First-principles data

ZrS3(130) surface (Cmcm), outermost layer S, subsurface S and ZrS by r2SCAN+rVV10 => outer atoms move out from slab middle (S) 0.03 Å
wurtzite BeO (P63mc), Ga interstitial migration, 1+ charge state by DFT-HSE06 => migration barrier (within the (0 0 1) plane) 1.53 eV
InGa3O6 (P-1), point defect In(i) by r2SCAN with HSE06 band edges => unpaired electrons (charge +3) 0.00, unpaired electrons (charge +2) 1, unpaired electrons (charge +1) 0.00
Zn3BeO4 (Pmn21), point defect V(Be) by r2SCAN with HSE06 band edges => transition level above valence band (+3/+2) 0.06 eV, transition level below conduction band (+3/+2) 3.42 eV, transition level above valence band (+2/+1) 0.65 eV, transition level below conduction band (+2/+1) 2.83 eV, transition level above valence band (-1/-2) 2.01 eV, transition level below conduction band (-1/-2) 1.47 eV
HfSnBr6 (P-31c) by r2SCAN+rVV10 => calculated layer band gap 2.97 eV, calculated layer band gap with spin-orbit coupling 2.83 eV
Hf2ON2 (P1), point defect V(Hf), site 1a at 0.3 0.04 0.75 by r2SCAN with HSE06 band edges (remark: further charges may be stable) => emission width at 300 K (electron capture at charge +2) 0.69 eV
MgO, nearest-neighbor V(Mg)–V(Mg) pair by PBE0 => transition level above valence band (-2/-3) 2.42 eV
ScZrCo2Al(001) surface (Imm2), outermost layer Sc, subsurface Co2Al and, on the other side, outermost layer Zr, subsurface Co2Al by DFT-r2SCAN => mean surface energy 1.92 J/m², mean tensile surface stress averaged over directions 3.2 N/m
La2Ni2Zn3Al(001) surface (Cm), outermost layer a half layer of Zn, subsurface LaNi by DFT-r2SCAN => work function 3.46 eV
rutile SnO2, nearest-neighbor Nb(Sn)–V(Sn) pair by DFT-r2SCAN (remark: the host may rearrange around Nb_Sn–v_Sn(0); Nb_Sn–v_Sn can rearrange into a lower defect) => transition level above valence band (0/-2) 0.92 eV
Ge2P2S6 (Pc), point defect H(i), in the growth that favours it most by r2SCAN+rVV10 with HSE06 band edges => formation energy with Fermi level in mid gap 1.61 eV
cubic Y₂O₃, Mn-on-Y substitution, Wyckoff site 8a, x = 0, y = 0, z = 0 by r2SCAN with HSE06 band edges => zero phonon line (hole capture at charge -1) 3.06 eV, relaxation energy (hole capture at charge -1) 1.38 eV, mean phonon energy (hole capture at charge -1) 44 meV, lower bound on the Huang Rhys factor (hole capture at charge -1) 31.5, classical barrier to nonradiative capture (hole capture at charge -1) 0.50 eV, emission peak if radiative (hole capture at charge -1) 1.67 eV